Simulation summary

amorphous In-Ga-Zn oxide (In:Ga:Zn = 1:3:2), Ga atom (bonded to 4 O at 1.81 to 1.95 Å), defect-free, quenched sample 3
functional: r2SCAN with semicore states
remark: such values missed their lab check; a learned potential made the glass
⁷¹Ga C_Q: -31.0 MHz

solid Co(C9H15O2)3 (C9H15O2 has SMILES CCCCC(C(C)=O)=C(C)[O-]), molecular crystal, space group P-1, 2 formula units per primitive cell
functional: rev-vdW-DF2
density ρ: 1.317 g/cm³
lowest optical phonon frequency at q = 0: 26 cm-1

gas-phase reaction Sn(NEtMe)4 + HF → SnF(NEtMe)3 + HNEtMe
functional: transition-state theory on r2SCAN-D4//PBE0-D3(BJ)
remark: not checked against measurements; the reactants first form a complex; the barrier from the reactants' complex may be much higher; at the collision or kT/h limit
log10 of the pseudo-first-order rate constant in s⁻¹ at 100 Pa of co-reactant and 300 °C: 6.9

F-terminated bixbyite Y2O3(111) (3.1 F nm⁻²), reaction Y(hfac)2* + F* → Y vacancy + YF(hfac)2(g) at a top Y atom (originally bonded to 3 O and 3 F), 1.94 nm² cell
functional: RPBE//r2SCAN+rVV10
remark: not checked against measurements; a state may be metastable
energy required for desorption of the etch product: 2.83 eV

m-hafnium(IV) oxide, Co_Hf center, net spin 4 μB at charge +1 and 5 μB at charge 0, in a metastable form at charge +1
functional: HSE06
remark: the same atoms are lower as another defect; may be a broken-symmetry spin state
ΔQ in the one-dimensional configuration coordinate diagram (+1/0): 3.21 amu^½ Å
max. atomic displacement, +1/0: 0.15 Å

H/GaN(0001), with the reaction site excluded from the H coverage, reaction OH* + H* → H2O(g) (recombinative desorption) at two neighbouring top atoms (Ga-OH and Ga-H), H on three top atoms in four, 1.05 nm² cell
functional: HSE06-D3(BJ)//r2SCAN+rVV10
remark: not checked against measurements
reaction energy ΔE_r to the isolated products: 2.87 eV
reaction energy to the adsorbed products, before desorption: 1.62 eV
E_des of the gaseous product: 1.25 eV

amorphous Al2O3 with a surface F density of 7.2 nm⁻², tricarbonyl(trimethylenemethane)ruthenium adsorbed, 1.11 nm² cell
functional: transition-state theory on rev-vdW-DF2//r2SCAN+rVV10
remark: not checked against measurements; one patch of a glass that a learned potential made; the slab has a lower form
molecular desorption activation energy from the local Arrhenius slope at 250 °C: 0.85 eV
log10 k_des (k_des in s⁻¹) for desorption of the intact molecule at 150 °C: 7.6
log10 k_des (k_des in s⁻¹) for desorption of the intact molecule at 250 °C: 9.6
log10 k_des (k_des in s⁻¹) for desorption of the intact molecule at 350 °C: 10.9
log10 k_des (k_des in s⁻¹) for desorption of the intact molecule at 450 °C: 11.8

aqueous-phase scission of the silicon–tin bond in Si(OH)3-SnH3 (a molecular model for SiGeSn) by the F⁻ ion, 3 further explicit waters, etchant at 1 mol/L, associative path
functional: B3LYP-D4/C-PCM
remark: this method missed its lab check
free-energy increase ΔG at 25 °C between the two states identified by ωB97M-V as setting the barrier: 36.3 kJ mol⁻¹